Computed values

ordered ZnGa2Se0.5S3.5 (space group Pm) by DFT-LDA (remark: doubtful: it includes the strain energy of another functional's geometry) => ZnGa2Se4–ZnGa2S4 mixing energy (R3m endmembers as reference) 2.671 meV per atom